Formula	Space group	Method	Remark	net spin moment [μB/atom]
ThTe$_{2}$I$_{2}$	C2/m	r²SCAN+D4	-	0.00
MnVO(AsO$_{4}$)	C2/c	r2SCAN	-	0.00
CrFeP	Pnma	r2SCAN	-	0.00
CsLuCd$_{2}$Te$_{4}$	P3m1	r2SCAN	-	0.00
TiBr$_{2}$Cl	P$\bar{1}$	r²SCAN+rVV10	-	0.00
Rb3AlF6	Fm-3m	PBE	-	0.00
LiNdTiO$_{4}$	P4/nmm	r2SCAN	4f moments left out	0.00
CuHgSeBr	Pmma	HSE06+D3	-	0.00
Li$_{7}$Fe$_{4}$S$_{8}$	Cm	r2SCAN	-	0.05
TbHfN$_{2}$F	P3m1	r2SCAN	4f moments left out	0.00
trirutile LiV$_{2}$F$_{6}$	-	r²SCAN+U	-	0.56
Ti3O4	I41/a	r²SCAN+U	-	0.00
MgNi2GaH	P4/mmm	LDA	-	0.00
F5Li4Rb	F-43m	HSE06	-	0.00
Si(CN)F$_{3}$	R3m	r²SCAN+D4	-	0.00
TlMnRhSe$_{3}$	R3m	r2SCAN	-	0.00
Al$_{2}$AsP	Pmc2$_{1}$	HSEsol	-	0.00
lanthanum tantalate	I4$_{1}$/a	HSE06	-	0.00
CsEuF$_{3}$	Pnma	r2SCAN	the magnetic order is undecided	1.40
CaMg$_{2}$Ni$_{7}$B$_{2}$	R$\bar{3}$m	r2SCAN	-	0.00
ScFe$_{2}$Co$_{2}$B$_{4}$	P4$_{2}$mc	PBE	-	0.08
TiCo$_{2}$Si$_{2}$	I4/mmm	r2SCAN	-	0.00
GdPd$_{2}$Au$_{2}$	C2/m	r2SCAN	-	1.45
CeNiSb	P6$_{3}$/mmc	r2SCAN	-	0.00